Computed values

Compound  System  Theory  Remark  Average ECN of Gd  Average nearest-neighbor bond length of Gd [Å]  Mean Gd Bader charge [e]  Minimum distance between gadolinium atoms [Å]  Minimum distance between Gd and the oxygen vacancy [Å]  Average change in bond vectors far from the dopants [Å]
slab model of the monoclinic Hf₀.₅Zr₀.₅O₂ (111) surface (P21/c, free-standing, 6 cation layers)  Hf and Zr in alternate planes, bare, doped with 2 Gd for Hf and 1 O vacancy per 49 Å² cell, dopants in the middle layers  r2SCAN+rVV10  not checked against measurements  6.3  2.290  2.11  3.61  1.93  0.06